r²SCAN+rVV10 run on K3DySc2Te6 [C2/m] finished: nearest-neighbour Sc–Te distance = 2.96 Å, nearest-neighbour Dy–Te distance = 3.06 Å, nearest-neighbour K–Te distance = 3.41 Å